DFT results

At the OFR2 level, a neutral Hf monovacancy (site 2 of 2) in Hf<sub>3</sub>Sr<sub>2</sub>BaO<sub>9</sub> (P4/mmm) (30-atom host supercell) shows a net spin moment of the cell of 4.001 μB and a largest spin moment on one atom of 0.463 μB. At the PBE0 level, a neutral Cd monovacancy (site 1 of 6) in ZnCd<sub>6</sub>S<sub>2</sub>Se<sub>5</sub> (R3m) (42-atom host supercell) shows a theoretical gap between filled and empty levels of 0.000 eV. At the DFT (PBEsol) level, Mo<sub>3</sub>Ta<sub>2</sub> (P4/mmm) shows a density of states within about 0.2 eV of the Fermi level of 0.542 states/eV per atom, a shear modulus (Hill average) of 103.1 GPa, a Young's modulus (Hill average) of 272.4 GPa, an elastic constant C11 of 443.0 GPa, an elastic constant C12 of 153.2 GPa and an elastic constant C13 of 164.7 GPa. At the DFT (r2SCAN) level, the (11-20) surface of Cd2HgSe2Te (P3m1) (4.4 Å film) shows a mean distance to the nearest neighbour of 2.616 Å, a distance between the film's outermost nuclei of 3.079 Å and a shortest distance between two atoms of 2.577 Å.